r²SCAN+rVV10 gives WMoS<sub>4</sub> (tungsten molybdenum sulfide) [No. 160] ((0001) in-plane biaxial strain of +2.4%) an orientationally averaged effective hole mass (harmonic average) of 0.535 m_e.

revPBE gives Mn<sub>3</sub>SnN (manganese tin nitride) [No. 221] a magnetization M of 0.52 μB/atom. Experiment gives Mn3SnN (perovskite, Pm-3m) a saturation moment per atom of 0.396 μB (ferromagnetic, per Mn atom).